cubic trinickel silicide [Pm-3m, cubic], gold substitutional on nickel (Au(Ni)), rich limits set by the pure elements or spontaneous vacancies, ignoring other compounds | RPBE on r²SCAN geometries (remark: not checked against measurements) | Au impurity formation energy in the Ni-rich limit, referenced to bulk Au 1.33 eV | Au impurity formation energy in the Si-rich limit, referenced to bulk Au 0.76 eV
the aqueous cleavage of the Si-O bond of Si(CH2NH2)(OH)2-OSiH3 (a cluster model of a low-k film or a silane's monolayer) by HF, 3 further explicit waters, etchant at 1 mol/L, associative path | ωB97M-V/SMD//B3LYP-D4 (remark: this method missed its lab check) | electronic energy of the second transition state (Si–O bond breaking) with respect to the isolated reactants -61.3 kJ/mol | product complex (PC) electronic energy relative to infinitely separated reactants -74.0 kJ/mol
one F atom replacing one O atom in amorphous In-Ga oxide (In:Ga atomic ratio 3:1), at an O site originally bonded to In at 2.13 Å, In at 2.21 Å, In at 2.31 Å, In at 2.64 Å | HISS (remark: a learned potential made the glass; not checked against measurements; one site in one model) | Fermi level, counted upwards from the conduction band minimum, at which the ion takes two electrons and parts into a neutral O vacancy and a distant ion (charge +1) 1.23 eV
SiCl₃N(C(CH₃)(NCH₃))(CH₃) on the Ni/Si-terminated NiSi(010) surface (axis convention b < a < c) | detailed balance with unit sticking on r²SCAN+rVV10//rev-vdW-DF2 (remark: the same calculation in rev-vdW-DF2 missed its lab check on binding energies; a lower, chelated state may have been missed) | log10 of the desorption rate constant in s⁻¹ at 200 °C -0.7 | log10 of the desorption rate constant in s⁻¹ at 300 °C 3.0 | log10 of the desorption rate constant in s⁻¹ at 400 °C 5.5
gas-phase ligand exchange NiCl2 + Si(CH3)3(N(CH3)2) → Ni(N(CH3)2)Cl + SiCl(CH3)3 | PBE0-D3(BJ)//ωB97X-D3(BJ) (remark: not checked against measurements) | ΔH_rxn at 298 K -7.1 kJ/mol
bare (110)-oriented tungsten surface, surface W atom (bonded to 10 W, and to Al of the adsorbate; level with the adsorbate-free surface's top heavy atom; one of 2 alike) beside the adsorbed product of the step AlMe2(OiPr) → AlMe(OiPr)* + Me*, coverage 0.88 per nm² | r²SCAN+rVV10 (remark: the product may have lower forms) | min. W-W bond distance 2.67 angstrom | maximum W–W bond length 3.25 angstrom | W(surface)-Al(adsorbate) bond distance 2.65 angstrom
β-Si3N4(10-10) with 4.5 NH2 and 4.5 NH per nm², band of the free N-H stretch of hydrogen-bonded NH2 bonded to Hf and Si (one mode per cell) at the reacting site after the step N-H* + Hf(NMe2)4 → N-Hf(NMe2)3* + HNMe2, 1.3 nm² cell | DFT (PBEsol) (remark: not checked against measurements; the product may have lower forms) | IR intensity per cell with the field normal to the surface 0.4 km/mol
alpha-aluminum(III) oxide, rhenium substitutional on aluminum (Re(Al)), charge +1, spin 3/2, about C3 symmetry, nucleus: Re with 6 O at 1.98 to 2.02 Å, part of the defect and with the most spin | HSE06 hybrid DFT (remark: transition-metal guests' couplings missed their lab check; the orbital term is left out, and may be large) | anisotropic ¹⁸⁷Re hyperfine constant b (A∥ = a + 2b) 4.19 MHz